Calculated properties

Task: estimate the r²SCAN result for vacancy-mediated B diffusion on the C sublattice in cubic diamond (C) (path: the lowest for long-range travel, charge -2) (remark: the pair may not be bound; it may have changed its form; this method missed its lab check).
Answer: migration barrier at +2% biaxial strain in the (001) plane in the most favourable orientation 3.673 eV